Ti2Ni2Cu2InAl in P-4m2 by PET-OMat-S (machine-learned potential) (remark: without LO-TO splitting) => ω_max(Γ) 312 1/cm
LuGeS in P4/nmm by HISS => D(E) averaged from about 0.2 eV below to about 0.2 eV above E_F 0.219 states/eV per atom
ScInN2 in I41/amd, at 7.5 GPa by PBEsol (remark: without LO-TO splitting) => ω_max(Γ) 532 1/cm
Al6N5As in P31m by PBEsol (remark: doubtful) => hole effective mass m_h* harmonically averaged over directions 1.618 m0